| crystal | symmetry | system | method | remark | result |
|---|---|---|---|---|---|
| hafnium zirconium oxide (HfZr2O) | C2, no. 5 | - | MACE-MPA-0 (machine-learned potential) | - | volume 17.9 Å³ per atom |
| strontium copper germanide (SrCu3Ge2) | C2/m, no. 12 | (100) surface, 21.3 Å thick layer | hybrid DFT (HSE06) | doubtful: it includes the strain energy of another functional's geometry | surface energy 1.03 J/m² |
| Mg-Y-Pd-Ga compound Mg3Y3PdGa2 | P31m, no. 157 | calcium substituting for yttrium, on 1 of 9 sublattice sites | AM05 | - | density of states within about 0.4 eV of the Fermi level 0.754 states/eV per atom |
| La-Ag-Al compound La3Ag2Al4 | - | (001) film, approximately 8 Å thick, indexed in the ordered unit cell, with In on the outermost Al sites | GAM | - | work function 3.31 eV |